First-principles data

Within HSE06 on r²SCAN+rVV10 geometries, an unsupported (100) nanosheet comprising 6 cationic layers of m-HfO₂ (P21/c) (exchange of one O for 2 F on both faces, 2 per face per 27 Å² cell) (remark: this method missed its lab check; the k-mesh can miss a band edge) is found to have a bulk-referenced ionization potential (average of the two surfaces) of 8.29 eV.
One Kr atom in glassy Si₃N₄ (lowest-energy interstitial site of one cell, centre 2.53 Å from the nearest pristine host atom, shortest contact with the host Kr···N 2.70 Å, static configuration) was studied in r²SCAN+rVV10 (remark: a learned potential made the glass), where its highest harmonic normal-mode frequency of the gas species with the glass network fixed equals 190 1/cm, its guest harm. vib. freq. (2nd highest, glass fixed) equals 170 1/cm and its 3rd highest harmonic vibrational wavenumber of the guest in the rigid glass equals 110 1/cm.